With ωB97M-V//r2SCAN+rVV10, we obtain for the reaction [C4H12NSi]* + Mo(CO)6 → [C4H12NSi]Mo(CO)5* + CO at a full inhibitor layer of bis(dimethylamino)dimethylsilane (bound by SiMe2(NMe2)2 + H* → SiC4H12N* + C2H7N; 2.1 per nm²), less one molecule per cell, on amorphous SiO₂ with 4.1×10¹⁴ OH/cm² (slab cell with a surface area of 1.45 nm²) (remark: not checked against measurements; an unconfirmed saddle; one patch of a glass that a learned potential made; the reference layer relaxed to a lower form; the slab has a lower form) a ΔE‡ relative to the separated reactants of 1.07 eV and an activation barrier relative to the adsorbed state of 1.72 eV. Calculations on the reaction N-H* + MoO2Cl2 → N-MoO2Cl* + HCl at a full inhibitor layer of CF3COOH (bound by CF3COOH + NH2* → C2O2F3* + NH3; 3.4 per nm²), less one molecule per cell, on amorphous Si₃N₄ with 4.3×10¹⁴ cm⁻² NH₂ and 4.3×10¹⁴ cm⁻² NH (slab cell with a surface area of 1.16 nm²) with rev-vdW-DF2//r2SCAN+rVV10 (remark: not checked against measurements; its edge-sharing tetrahedra may be unusually reactive; one patch of a glass that a learned potential made; the slab has a lower form) yield a ΔE‡ relative to the separated reactants of 0.33 eV, an activation barrier relative to the adsorbed state of 1.11 eV, an adsorbed-product state energy with respect to the isolated reactants of 0.32 eV and an energy of the separated products relative to the separated reactants of 0.33 eV. With r2SCAN+rVV10, we obtain for the reaction HfCp(NMe2)3 → C11H22HfN3* + H* (by C-H scission; HfCp(NMe2)3 = (cyclopentadienyl)tris(dimethylamido)hafnium) at a full inhibitor layer of methanesulfonic acid (bound by MeSO3H → CH3SO3* + ½ H2; 6.1 per nm²) on clean W(110) (slab cell with a surface area of 1.48 nm²) (remark: not checked against measurements; an inhibitor lifts off the surface, over an unknown barrier; an unconfirmed saddle; includes a rearrangement of the surface; the inhibitors move aside, over an unknown barrier) a ΔE‡ relative to the separated reactants of 0.71 eV, an activation barrier relative to the adsorbed state of 1.55 eV and a ΔE_TS, inhibited minus uninhibited surface, each at its best site of 3.92 eV. Calculations on the reaction MoO2Br2 → MoO2Br* + Br* at a full inhibitor layer of acetic acid (bound by AcOH → C2H3O* + O* + ½ H2; 3.9 per nm²), less one molecule per cell, on clean Mo(110) (slab cell with a surface area of 1.54 nm²) with r2SCAN+rVV10 (remark: not checked against measurements; an unconfirmed saddle) yield a ΔE‡ relative to the separated reactants of -2.53 eV and an activation barrier relative to the adsorbed state of 0.59 eV. With optB88-vdW//r2SCAN+rVV10, we obtain for the reaction HfCp(NMe2)3 → Hf(C5H5)(NMe2)2* + NMe2* (HfCp(NMe2)3 = (cyclopentadienyl)tris(dimethylamido)hafnium) at a full inhibitor layer of butylamine (bound by BuNH2 → C4H10N* + ½ H2; 2.5 per nm²) on clean Ru(0001) (slab cell with a surface area of 1.57 nm²) (remark: not checked against measurements; an unconfirmed saddle; the inhibitors move aside, over an unknown barrier) a ΔE‡ relative to the separated reactants of 1.45 eV, an activation barrier relative to the adsorbed state of 2.54 eV and a ΔE_TS, inhibited minus uninhibited surface, each at its best site of 3.16 eV. Calculations on the reaction Ru(tmm)(CO)3 → Ru(tmm)(CO)2* + CO (Ru(tmm)(CO)3 = tricarbonyl(trimethylenemethane)ruthenium) at a full inhibitor layer of butanethiol (bound by BuSH + OH* → C4H9S* + H2O; 3.3 per nm²) on amorphous HfO₂ with 6.7×10¹⁴ OH/cm² (slab cell with a surface area of 1.19 nm²) with HSE06-D3(BJ)//r2SCAN+rVV10 (remark: not checked against measurements; a structure isn't fully relaxed; from a constrained structure, not a true saddle; one patch of a glass that a learned potential made) yield a ΔE‡ relative to the separated reactants of 3.31 eV, an activation barrier relative to the adsorbed state of 4.01 eV and a ΔE_TS, inhibited minus uninhibited surface, each at its best site of 2.59 eV. With r2SCAN+rVV10, we obtain for the reaction O-H* + AlMe3 → O-AlMe2* + CH4 (AlMe3 = trimethylaluminium) at a full inhibitor layer of acetic acid (bound by AcOH + OH* → C2H3O2* + H2O; 5.4 per nm²) on amorphous Al₂O₃ with 7.2×10¹⁴ OH/cm² (slab cell with a surface area of 1.11 nm²) (remark: not checked against measurements; from a constrained structure, not a true saddle; one patch of a glass that a learned potential made; the reference layer relaxed to a lower form; the slab has a lower form) a ΔE‡ relative to the separated reactants of -0.03 eV, an activation barrier relative to the adsorbed state of 1.31 eV and a ΔE_TS, inhibited minus uninhibited surface, each at its best site of 1.50 eV. With rev-vdW-DF2//r2SCAN+rVV10, we obtain for the reaction HfCpCl3 → Hf(C5H5)Cl2* + Cl* (HfCpCl3 = trichloro(cyclopentadienyl)hafnium) at a full inhibitor layer of butanethiol (bound by BuSH → C4H9S* + ½ H2; 6.1 per nm²), less one molecule per cell, on bare Cu(111) (1.48 nm² cell) (remark: not checked against measurements) a ΔE‡ relative to the separated reactants of 2.35 eV, an activation barrier relative to the adsorbed state of 2.85 eV and a ΔE_TS, inhibited minus uninhibited surface, each at its best site of 2.93 eV.